SrPtCuGe₂ [I4̄m2]; OFR2 (remark: doubtful: it includes the strain energy of another functional's geometry); enthalpy of formation: -0.58 eV/atom
ZrNi₂ [Fd3̄m]; mBEEF; enthalpy of formation: -0.43 eV/atom
PdPtB [Cm]; vdW-DF-cx (remark: doubtful: it includes the strain energy of another functional's geometry); enthalpy of formation: -0.27 eV/atom
Cs₂KInCl₄ [Cm]; SevenNet-0 (machine-learned potential); enthalpy of formation: -1.74 eV/atom
Sr₂MnN₂O₈ [C2/m]; HSE06; enthalpy of formation: -1.35 eV/atom
Sn₃MgS₄ [Pm3̄m]; LDA; enthalpy of formation: -0.67 eV/atom
Zr₂Nb₂FeCo [P42₁2]; PET-OMat-S (machine-learned potential); enthalpy of formation: -0.12 eV/atom
C₆H₇NO₃ [P2₁/m]; r²SCAN+D3(BJ); enthalpy of formation: -0.33 eV/atom
ordered W₁.₅Mo₁.₅Ni [P4mm]; MACE-MPA-0 (machine-learned potential); enthalpy of formation: 0.11 eV/atom
TiC [P-6m2]; PET-MAD-S 1.6 (machine-learned potential); enthalpy of formation: -0.34 eV/atom; vs observed: TiC (NaCl type, Fm-3m): formation enthalpy -185 kJ/mol (298 K)
ordered InP₀.₅Sb₀.₅ [Pmc2₁]; LDA (remark: doubtful: it includes the strain energy of another functional's geometry); enthalpy of formation: -0.11 eV/atom
Cu₉Zn₂Ge [P4/mmm]; PBEsol; enthalpy of formation: -0.06 eV/atom
HfNbSnS6 [R3]; rVV10; enthalpy of formation: -1.07 eV/atom
CuIn₃ [P3m1]; r²SCAN; enthalpy of formation: 0.10 eV/atom
Sc₃FeO₆ [Cmc2₁], spins ferromagnetic; r²SCAN; enthalpy of formation: -3.27 eV/atom
Pt2GaSi [P21/m]; r²SCAN-L (remark: doubtful: it includes the strain energy of another functional's geometry); enthalpy of formation: -0.64 eV/atom
YLuCu2Te4 [P2/m]; PBEsol; enthalpy of formation: -0.85 eV/atom
LaRu₂Ge [Cmcm]; r²SCAN; enthalpy of formation: -0.51 eV/atom
RePt₂ [I4₁/amd]; r²SCAN (remark: doubtful: it includes the strain energy of another functional's geometry); enthalpy of formation: -0.02 eV/atom
MgZn3S3Se [Cm]; PET-OMAD-S+D3(BJ) (machine-learned potential); enthalpy of formation: -0.94 eV/atom
Mg3ZnSeS2Te [C2]; MS-PBEl (remark: doubtful: it includes the strain energy of another functional's geometry); enthalpy of formation: -1.11 eV/atom
Co3FeNi4 [Cm]; r²SCAN (remark: doubtful: it includes the strain energy of another functional's geometry); enthalpy of formation: -0.02 eV/atom
Na₂ScTiS₄ [P2/m]; SevenNet-0 (machine-learned potential); enthalpy of formation: -1.55 eV/atom
TaMo2Si2C5 [P3m1]; revTPSS (remark: doubtful: it includes the strain energy of another functional's geometry); enthalpy of formation: 0.14 eV/atom
Nb₃InN [Cmcm]; r²SCAN+SOC; enthalpy of formation: -0.57 eV/atom
Pd₇Ge₂Si₂ [P3m1]; SevenNet-l3i5 (machine-learned potential) (remark: doubtful: it relaxed to a cell whose proportions differ from the given one's by over 8%); enthalpy of formation: -0.45 eV/atom
Rb₂SrF₂I₂ [I4/mmm]; PBEsol; enthalpy of formation: -2.50 eV/atom
CHN [I4mm]; LDA; enthalpy of formation: 0.25 eV/atom
LuScSb [I4/mmm]; PET-OMat-S (machine-learned potential); enthalpy of formation: -0.75 eV/atom
ordered CuCo₄In₂.₅Ga₀.₅ [I4/mmm]; SevenNet-0 (machine-learned potential); enthalpy of formation: 0.14 eV/atom
VPdTe₄ [Cm]; BEEF-vdW (remark: doubtful: it includes the strain energy of another functional's geometry); enthalpy of formation: -0.24 eV/atom
Mo2TaVSe8 [Pmm2]; LDA (remark: doubtful: it includes the strain energy of another functional's geometry); enthalpy of formation: -0.71 eV/atom